Calculated properties

According to r2SCAN meta-GGA, gallium antimonate (GaSbO4) [Cmmm, no. 65] has a r2SCAN full-QHA average linear CTE at room temperature of 5.4 ppm/°C, a r²SCAN fraction of the positive part of CTE(300 K) compensated by modes with γi < 0 of 1 % and a phonon thermal conductivity divided by linear expansion coefficient at room temperature from r2SCAN of 6.22 MW/m.
According to r2SCAN+U, CsNaV2Si4O12 [C2/m] (temperature: 300) (remark: without scattering by spins) has a lattice thermal conductivity along the most conductive direction at room temperature (BTE, r2SCAN+U) of 17.45 W m-1 K-1, a directionally averaged isotopically pure lattice thermal conductivity κ_lat at room temperature from the Boltzmann transport equation with r²SCAN+U of 11.70 W m-1 K-1, a lattice thermal conductivity along the a axis at room temperature from the Boltzmann transport equation with r2SCAN+U of 17.45 W m-1 K-1, a lattice thermal conductivity along the b axis at room temperature (BTE, r2SCAN+U) of 16.03 W m-1 K-1 and a c-axis lattice thermal conductivity at room temperature from the Boltzmann transport equation with r2SCAN+U of 2.00 W m-1 K-1.
At the r2SCAN meta-GGA level, Pb2SnO6 [C2/m] (temperature: 300) shows a lattice thermal conductivity along the most conductive direction at room temperature (BTE, r2SCAN) of 22.77 W m-1 K-1, a directionally averaged lattice thermal conductivity κl at room temperature for a monoisotopic composition (Peierls–Boltzmann equation, r2SCAN) of 13.12 W m-1 K-1, a 4ph scattering rate Γ_4ph normalised by the total rate for heat-carrying modes at room temperature (BTE with r2SCAN force constants) of 6.8 %, a phonon mean free path at 50% cumulative lattice thermal conductivity at room temperature (BTE, r2SCAN) of 57.6 nm, a κph,a (300 K, r2SCAN BTE) of 8.49 W m-1 K-1 and a r2SCAN lattice thermal conductivity κL in the b direction at room temperature from the phonon Boltzmann equation of 22.77 W m-1 K-1.
At the r2SCAN+rVV10 level, Pd3SeS2 [P42/mmc] shows a G-modulus of 17 GPa and a Young's modulus E of 47 GPa.
At the HSE06 hybrid DFT level, LaPdBi [F-43m] shows a theoretical direct band gap of 0.85 eV.
At the r2SCAN+U level, Mo4O11F [Pc] shows a mean atomic volume of 14 Å³/atom.
At the HSE06 hybrid DFT level, Sr8Be2GeSi5B4O28 [P-4, no. 81] shows a theoretical direct band gap of 6.52 eV.
According to HSE06 with independent particles, CaThP2 [R-3m, no. 166] (wavelength: 248) has an α_HSE06(248 nm) of 99.35 per μm and a HSE06 high-frequency dielectric constant in the independent-particle approximation of 10.42.
At the r2SCAN meta-GGA level, silver permanganate (AgMnO4) [I41/a, no. 88] shows a formation energy from the elements of -1.0 eV atom⁻¹.
According to r2SCAN+U, KFePtO4 [P2/m] has a theoretical direct band gap of 1.91 eV.
At the r2SCAN meta-GGA level, Bi2Ge2O7 [P21/c, no. 14] shows a formation energy from the elements of -1.6 eV atom⁻¹.
At the r2SCAN+rVV10 level, In5Se2S4 [R-3m, no. 166] shows a width of the spectral range with hyperbolic behavior of 0.18 eV, a chroma C* of 19, a lightness index L* of 62, a CIELAB red–green component of 19, a yellowness (b*) of -1 and a lowest principal plasma energy of 1.25 eV.
At the DFT (PBEsol) level, Sr3Nb4O9 [C2/m, no. 12] shows a calculated density of 5.56 g/cm3, a decomposition energy (negative if stable) of 50 meV atom⁻¹ and a N(EF) of 0.05 per eV per atom.
At the r2SCAN+rVV10 level, Ba2AuP [Cmcm, no. 63] shows a calculated density of 5.95 g/cm3, a decomposition energy (negative if stable) of 132 meV atom⁻¹, an atomisation energy per atom of 3.92 eV atom⁻¹ and a N(EF) of 0.43 per eV per atom.
According to HSE06+D3, CeOCl2 [P63/mmc, no. 194] has a net spin moment of 0.0 μB per atom.
At the HSE06 hybrid DFT level, PbSnSe2 [R3m, no. 160] shows a net spin moment of 0.0 μB per atom.
According to r2SCAN+rVV10, the (110) facet of HfGaSb [Fdd2, no. 43] has a workfunction of 4.3 eV.
At the r2SCAN meta-GGA level, NiBe3 [Immm] shows a net spin moment of 0.0 μB per atom.
At the r2SCAN+rVV10 level, La4BiPdSe3 [R3m, no. 160] shows a mean atomic volume of 29 Å³/atom.
According to r2SCAN meta-GGA, half-Heusler HfCoSb [F-43m, no. 216] has a calculated density of 10.89 g/cm3, a decomposition energy (negative if stable) of -258 meV atom⁻¹ and an atomisation energy per atom of 5.24 eV atom⁻¹.
At the r2SCAN meta-GGA level, scandium aluminate (ScAlO3) [P63cm, no. 185] shows a G-modulus of 112 GPa and a Young's modulus E of 283 GPa. When ScAlO3 (perovskite, Pnma) is measured, the shear modulus is 140 GPa (isotropic aggregate).
At the r2SCAN+U level, LiLuMo3O8 [P63mc, no. 186] shows a mean atomic volume of 12 Å³/atom.
At the Boltzmann equation in r2SCAN+U level, Ta2V4O9 [P-3c1, no. 165] (temperature: 300, grain: 50) shows a r2SCAN+U BTE mode-averaged phonon linewidth normalized by frequency at room temperature of 1.51 % and a κC/(κP + κC) at room temperature (r2SCAN+U phonon BTE) of 3.29 %.
At the r2SCAN meta-GGA level, the (101) facet of Li2LaGaSe4 [I-42m, no. 121] shows a surface energy of 0.5 J/m^2.